Within HSE06, Cu2ZnSnSe2S2 (Pmn2_1) (remark: doubtful: it includes the strain energy of another functional's geometry) is found to have an energy of mixing from Cu2ZnSnS4 and Cu2ZnSnSe4 in the Pmn21 structure of 10.27 meV/atom.